First-principles data

r²SCAN+rVV10 with HSE06 band edges predicts that substitutional Br on the Te site in monoclinic InSiTe3 (C2/m) (8j position, fractional coordinates 0.24, 0.17, 0.74, at the defect's most favourable allowed chemical potentials) (remark: further charges may be stable) has a formation energy (charge +1, Fermi level at VBM) of -0.35 eV and a formation energy (charge 0, Fermi level at VBM) of 0.71 eV. r²SCAN with HSE06 band edges predicts that La on Ba's site in BaBiBS4 (C2/m) (in the growth that favours it most) (remark: further charges may be stable) has a formation energy (charge +2, Fermi level at VBM) of -2.16 eV and a formation energy (charge +1, Fermi level at VBM) of -1.45 eV. r²SCAN with HSE06 band edges predicts that substitutional F on the O site in orthorhombic barium dititanate (BaTi2O5) (Pnma) (4c site (0.1, 0.25, 0.92), most favorable growth conditions for this defect) (remark: further charges may be stable) has a formation energy (charge +1, Fermi level at VBM) of -3.45 eV and a formation energy (charge 0, Fermi level at VBM) of 0.38 eV. r²SCAN with HSE06 band edges predicts that a native Se interstitial in tetragonal zinc gallium selenide (ZnGa2Se4) (P-42m) (at the allowed chemical potentials that minimize its formation energy) (remark: further charges may be stable) has a formation energy (charge +4, Fermi level at VBM) of 1.83 eV, a formation energy (charge +3, Fermi level at VBM) of 1.22 eV, a formation energy (charge +2, Fermi level at VBM) of 0.91 eV, a formation energy (charge +1, Fermi level at VBM) of 1.55 eV, a formation energy (charge 0, Fermi level at VBM) of 2.04 eV and a formation energy (charge -1, Fermi level at VBM) of 5.04 eV.